DFT results

a stack of MoSe2, MoSe2 and WSe2 (bottom to top) in AbA BaB CbC stacking, sites lettered from the bottom, anions in capitals, strained to a common lattice
functional: rev-vdW-DF2 with spin-orbit coupling
remark: not checked against measurements
CBM weight on layer 2 from the bottom: 51 %
CBM weight on layer 3 from the bottom: 17 %

ZrN [Fm-3m], Zr vacancy hopping, self-diffusion
functional: r²SCAN
defect-induced volume change upon relaxation, lowest-energy state: -3.1 Å^3
relaxation volume at the saddle point: 4.1 Å^3

t-Hf0.5Zr0.5O2:La (P42/nmc) with 12.5% La on the cation sublattice and 3.12% charge-compensating V_O on the O sublattice, clamped to the polar phase's (001) plane at +2% biaxial strain, in its own lowest orientation, one quasi-random Hf14Zr14La4O62 cell
functional: LDA
remark: not checked against measurements; the tetragonal cell is distorted, and is tetragonal only on average
shortest edge length of the pseudo-cubic unit cell: 5.037 Å
median of the three pseudocubic lattice parameters: 5.169 Å
longest pseudocubic lattice parameter: 5.332 Å

Sr-doped polar orthorhombic ZrO2 (Pca2₁) with Sr on 3.12% of cation sites and charge-compensating vacancies on 1.56% of O sites, (111) film at -2% biaxial strain, one quasi-random Zr31SrO63 cell, single domain, axis 1 the long one and 3 along the polarization as counted from fluorite
functional: r²SCAN
remark: not checked against measurements
C11: 385 GPa
C22: 371 GPa
C33: 363 GPa
C23: 123 GPa
C13: 122 GPa
C12: 155 GPa

silicon–iron neutral-atom pair in isolation, lowest electronic state found, relative to the separate atoms
functional: scalar-relativistic Hartree-Fock
remark: not checked against measurements
interatomic potential at 0.2 Å: 7006.0 eV
interatomic potential at 0.25 Å: 4484.4 eV
interatomic potential at 0.3 Å: 2941.5 eV
interatomic potential at 0.35 Å: 1985.7 eV
interatomic potential at 0.4 Å: 1390.5 eV
interatomic potential at 0.45 Å: 1006.2 eV

a-Ga-Zn-O (cation ratio Ga:Zn = 1:1), O atom (of a hydroxyl; neighbours Zn at 1.95 Å (which has 4 O), Zn at 1.95 Å (4 O), Zn at 2.35 Å (4 O); H at 0.970 Å; 0.97 Å from the defect) at interstitial H (charge +1; as a hydroxyl; nearest metals Zn at 2.3 Å, Zn at 2.4 Å, Zn at 2.5 Å, Zn at 2.8 Å and Zn at 3.2 Å)
functional: HSE06 ΔSCF on r2SCAN geometries
remark: a learned potential made the glass; without the cell's charged background, about 0.2 eV higher per unit of positive charge
core-electron binding energy shift ΔCEBE of O 1s from the O mean in the defect-free film: 1.76 eV

reaction intermediate for Si–N bond cleavage by OH⁻ in the SiCN cluster model Si(CH3)(NH2)2-NHSiH3 in aqueous solution, 3 further explicit waters, etchant at 1 mol/L, associative path; at this point: adduct
functional: B3LYP-D4/C-PCM
distance between the central Si and the leaving N: 1.771 Å
length of the new Si-O bond: 1.872 Å
angle between the newly bound group and the leaving group at the reaction center: 90 °

gaseous Nb(NH2)4, name: tetraamidoniobium
functional: ωB97M-V//ωB97X-D3(BJ)
remark: not checked against measurements; a ground state's spin is unsure; the ion is at best metastable
adiabatic electron affinity (AEA): -0.33 eV
anion VDE: 0.75 eV

clean NiAl(110) surface, surface Ni atom (bonded to 6 Al and 4 Ni, and to I of the adsorbate; 0.1 Å below the adsorbate-free surface's top heavy atom; one of 2 alike) beside intact adsorbed TiI4, coverage 1.08 per nm²
functional: r2SCAN+rVV10
remark: at best metastable, as a reacted form is lower
shortest Ni–Al bond: 2.46 Å
maximum Ni–Al bond length: 2.53 Å
shortest Ni–Ni bond: 2.83 Å
length of the longest nickel–nickel bond: 2.89 Å
substrate–adsorbate bond distance d(Ni–I): 2.74 Å

amorphous SiO2 with 4.1 Si-CH3 per nm², etch step (*O)3Si(CH3) + HF(g) → (*O)3SiF + CH4(g) (HF replacing CH3), at a site where one Si atom starts bonded to O at 1.62, O at 1.64, O at 1.67, C at 1.85 Å, 1.45 nm² cell
functional: transition-state theory on ωB97M-V//r2SCAN+rVV10
remark: r2SCAN+rVV10 missed its lab check on barriers; may include the release of crowding strain; one patch of a glass that a learned potential made; one site of one small amorphous model
log10 of the rate per vacant site in s⁻¹ for barrier crossing from the gas phase, 1 Torr and 25 °C: -23.0
log10 of the rate per vacant site in s⁻¹ for barrier crossing from the gas phase, 1 Torr and 250 °C: -12.2
log10 of the rate per vacant site in s⁻¹ for barrier crossing from the gas phase, 1 Torr and 600 °C: -6.4
log10 of the rate coefficient in s⁻¹ for crossing the activation barrier from the adsorbed state, 25 °C: -19.5
log10 of the rate coefficient in s⁻¹ for crossing the activation barrier from the adsorbed state, 250 °C: -6.2
log10 of the rate coefficient in s⁻¹ for crossing the activation barrier from the adsorbed state, 600 °C: 0.9

α-Al2O3 [R-3c], interstitial C, charge 0, atom: O with 1 C at 1.31 Å and 2 Al at 1.78 to 2.20 Å, 1.3 Å from the defect
functional: HSE06 ΔSCF on r2SCAN geometries
remark: such values missed their lab check
ΔEB(O 1s) relative to the perfect crystal: 0.73 eV

B2H6 adsorbed on bare Rh(111), coverage 1.01 per nm², reacted: split into B2H5 (on Rh) and H (on Rh), 2 B-H bonds opened
functional: vdW-DF2
remark: the same calculation in r2SCAN+rVV10 missed its lab check
adsorption energy of the reacted state relative to the gas-phase molecule (negative if exothermic): -1.14 eV